Compound  Case  Method  Remark  Result
amorphous ternary oxide containing indium and gallium in a mole ratio of 2 to 1  O atom (bonded to 2 In and 2 Ga; 3.51 Å from the defect) at an O vacancy (charge 0; the missing O was bonded to 4 In; nearest metals In at 1.8 Å, In at 1.9 Å, In at 2.4 Å, In at 2.5 Å and Ga at 3.5 Å)  r2SCAN  such values missed their lab check; a learned potential made the glass; the sign means little, as η is near 1  C_Q (e²qQ/h) of ¹⁷O 2.93 MHz; electric field gradient asymmetry parameter 1
amorphous ternary oxide containing gallium and zinc in a mole ratio of 5 to 1  O atom (bonded to 1 Ga and 2 Zn; to 2 Ga and 2 Zn without the defect; 3.31 Å from the defect) at interstitial H (charge -1; as a hydroxyl; nearest metals Zn at 2.5 Å, Ga at 2.5 Å, Ga at 2.6 Å, Ga at 2.6 Å and Ga at 2.8 Å)  HSE06 on r2SCAN geometries  such values missed their lab check; a learned potential made the glass; metals trap two of the electrons  C_Q (e²qQ/h) of ¹⁷O -3.45 MHz
a-InGaZnO (In:Ga:Zn = 1:4:1)  O atom (bonded to 3 Ga; 2.48 Å from the defect) at interstitial H (charge +1; as a hydroxyl; nearest metals Zn at 2.4 Å, Ga at 2.5 Å, Ga at 2.5 Å, In at 2.7 Å and In at 2.8 Å)  HSE06 on r2SCAN geometries  such values missed their lab check; a learned potential made the glass  C_Q (e²qQ/h) of ¹⁷O 4.82 MHz
amorphous In-Ga-Zn oxide (In:Ga:Zn = 1:2:1)  O atom (bonded to 2 Ga and 1 Zn; 3.40 Å from the defect) at an O vacancy (charge +2; the missing O was bonded to 2 In and 1 Ga; nearest metals Ga at 2.4 Å, In at 2.4 Å, In at 2.4 Å, Zn at 3.0 Å and In at 3.6 Å)  LAK on r2SCAN geometries  such values missed their lab check; a learned potential made the glass  C_Q (e²qQ/h) of ¹⁷O 4.13 MHz
amorphous In2O3  O atom (bonded to 4 In at 2.13 to 2.19 Å), defect-free, quenched sample 7  r2SCAN with semicore states  such values missed their lab check; a learned potential made the glass  C_Q (e²qQ/h) of ¹⁷O -2.49 MHz
amorphous ternary oxide containing indium and gallium in a mole ratio of 1 to 2  O atom (bonded to 2 In and 2 Ga; 2.96 Å from the defect) at an O vacancy holding one H (charge -1; as H on metal; the missing O was bonded to 2 Ga; nearest metals Ga at 1.4 Å, Ga at 1.7 Å, Ga at 2.6 Å, In at 2.9 Å and In at 3.5 Å)  LAK on r2SCAN geometries  such values missed their lab check; a learned potential made the glass; metals trap two of the electrons, and in HSE06 such forms are almost never as stable as charge +1; the sign means little, as η is near 1  C_Q (e²qQ/h) of ¹⁷O -2.87 MHz
amorphous ternary oxide containing indium and zinc in a mole ratio of 5 to 1  O atom (bonded to 4 In at 2.09 to 2.28 Å) (the lower in coupling of 2 such), defect-free, melt-quenched sample 5  r2SCAN with semicore states  such values missed their lab check; a learned potential made the glass  C_Q (e²qQ/h) of ¹⁷O 1.43 MHz
a-InGaZnO (In:Ga:Zn = 2:1:2)  O atom (bonded to 3 In and 1 Zn; 3.34 Å from the defect) at interstitial H (charge +1; as a hydroxyl; nearest metals Zn at 2.5 Å, In at 2.7 Å, Zn at 2.7 Å, In at 2.8 Å and In at 3.5 Å)  LAK on r2SCAN geometries  such values missed their lab check; a learned potential made the glass; includes a lasting rearrangement of the glass  C_Q (e²qQ/h) of ¹⁷O -2.03 MHz